Simulation summary

We ran optB88-vdW//r²SCAN+rVV10 on the reaction O-H* + Hf(NMe2)4 → O-Hf(NMe2)3* + HNMe2 (Hf(NMe2)4 = tetrakis(dimethylamido)hafnium) at a full inhibitor layer of benzotriazole (bound by benzotriazole + OH* → C6H4N3* + H2O; 2.1 per nm²), less one molecule per cell, on amorphous SiO₂ with 4.1 OH/nm² (slab cell with a surface area of 1.45 nm²) (remark: not checked against measurements; one patch of a glass that a learned potential made; the reference layer relaxed to a lower form; the slab has a lower form) and found that its transition-state energy (relative to the separated reactants) is -0.79 eV, its activation barrier (from the adsorbed state) is 0.36 eV, its reaction energy (from the separated reactants to the adsorbed products) is -2.58 eV and its reaction energy (from the separated reactants to the separated products) is -1.65 eV.